Simulation summary

Compound  Symmetry  System  Theory  Remark  Result
MgLi₂SiS₂Se₂  P1, No. 1  -  M06  -  theoretical bandgap 4.61 eV
Na₂SeO₄  Cmcm, No. 63  uniaxially strained by +1.5% along [010], zero transverse strain  DFT (r2SCAN)  -  ⟨dNN⟩ 1.844 Å; distance from oxygen to the closest atom in its first coordination shell 1.645 Å; longest O bond length in the first coordination shell 1.665 Å
VSnO4  Pmn21  -  HISS  -  magnetic moment 0.17 Bohr magnetons per atom
Cd₃Hg₂ZnSe₆  P3m1, No. 156  -  hybrid DFT (HSE06)  -  E_form -0.61 eV atom⁻¹
SrMg₂PbTe₄  P2/m, No. 10  -  hybrid DFT (HSE06)  -  E_form -1.06 eV atom⁻¹
Ru4Co4Si3Ge  Pm  -  DFT (PBEsol)  -  magnetic moment 0.03 Bohr magnetons per atom
PtSn4  Ccce  -  DFT (r2SCAN)  -  E_form -0.22 eV atom⁻¹
K₃MnO₄  I4̄2m, No. 121  -  TPSS  doubtful: it includes the strain energy of another functional's geometry  E_form -1.65 eV atom⁻¹